Computed values

RuAl(110) / SiO2(0001) α-quartz (O-terminated) coincidence interface containing interstitial N, Γ = 1/1.26 atoms/nm², 10:6 interface supercell, twisted by 0°, SiO2 lattice strained 1.1% and -1% / r2SCAN meta-GGA (remark: not checked against measurements; an idealized interface, with no sites tried inside the SiO2; the partner has distorted; may not be fully relaxed; the host has moments that may be an artifact; the interface was relaxed in a higher electronic state; the conductor would break within itself first; the fracture surfaces are metastable; the bare oxygen-rich face may have a lower form) / free-surface segregation energy from an interstitial site in bulk RuAl (negative if bound) (solute on the RuAl fracture surface): -1.50 eV